HSi[N(CH3)2]3 adsorbed on the bare (111) surface of Pd, coverage 0.95 per nm², reacted: split into SiC6H18N3 (on Pd) and H (on Pd), 1 Si-H bond opened by r2SCAN+rVV10 (remark: this method missed its lab check; other products may be lower) => reactive adsorption energy relative to the gas-phase molecule (negative = exothermic) -3.27 eV
β-ZrF$_4$(100) + 1 ZrF$_4$ unit, ligand transfer F* + BCl3 → Cl* + BFCl2, which hands Cl to the added Zr atom (originally bonded to 6 F), 1.54 nm² cell by r2SCAN+rVV10 (remark: not checked against measurements) => adsorption energy of the reactant in the initial state, negative when bound -0.68 eV, reaction energy ΔE = E(separated products) − E(separated reactants) -0.34 eV, ΔE$_{rxn}$ (separated reactants → adsorbed products, before desorption) -0.66 eV, energy of the desorbed gaseous product relative to its adsorbed state 0.32 eV
rutile tin dioxide (space group P4$_2$/mnm, no. 136), vacant O site paired with Zn incorporated on the Sn sublattice, in its lowest form at each charge by HSE06 (remark: not checked against measurements) => ε(+1/0) − E$_v$ 0.69 eV, ∂(ε(+1/0) − E$_{VBM}$)/∂P -7 meV/GPa, rate of change with pressure of E$_C$ − E$_T$ for the (+1/0) level 62 meV/GPa
reaction Ti(C$_6$H$_6$)$_2$(g) + 3 SiH$_2$Cl$_2$(g) → TiSi(s) + 2 C$_6$H$_6$(g) + 2 SiHCl$_3$(g) + 2 H$_2$(g) by optB88-vdW//rev-vdW-DF2 (remark: this method missed its lab check, putting depositions too far uphill) => reaction energy without zero-point or thermal corrections -1.60 eV, Δ$_r$G at 200 °C, p$_i$ = 1 bar for every gas -2.64 eV, Δ$_r$G at 300 °C, p$_i$ = 1 bar for every gas -2.84 eV, Δ$_r$G at 400 °C, p$_i$ = 1 bar for every gas -3.04 eV
OH-terminated amorphous SiO$_2$ (4.1 OH nm⁻²), band of the antisymmetric C-H stretch of CH3 bonded to O (6 modes per cell) at the reacting site after the step O-H* + Si(nPr)(OMe)3 → O-Si(OMe)3* + C3H8, 1.5 nm² cell by rev-vdW-DF2 (remark: such values missed their lab check in r2SCAN+rVV10; one small patch, and a learned potential made the glass; the product may have lower forms) => harmonic vibrational frequency (intensity-weighted average) 3012 1/cm
unsupported (101) nanosheet comprising 8 cationic layers of orthorhombic Pca21-ZrO$_2$, polar axis c, 1×2 cell, with 3 × (F⁻ added on the positive face and O replaced by F on the negative face) per 74 Å² cell by one-shot HSE06 on r2SCAN+rVV10 orbitals and geometries (remark: this method missed its lab check; the k-mesh can miss a band edge) => ionisation energy I from bulk E$_v$ at the surface with negative bound charge 8.08 eV
amorphous gallium-zinc oxide (1:2 Ga:Zn), O atom (bonded to 1 Ga and 3 Zn at 1.85 to 2.15 Å), defect-free, quenched sample 3 by r2SCAN (remark: such values missed their lab check; a learned potential made the glass) => nuclear quadrupole coupling constant C_Q of ¹⁷O -2.52 MHz, η$_Q$ 0.63
SiI$_2$CH$_2$CHCH$_2$(a) → CH$_2$CHCH$_2$(a) + SiI$_2$(a), CoSi$_2$(110), Co/Si termination by harmonic transition-state theory on RPBE//rev-vdW-DF2 (remark: an adsorbate has partly split; no saddle, and the path may rise further) => 300 °C reverse rate constant per site at unit coverages, log10(k/s⁻¹) 8.7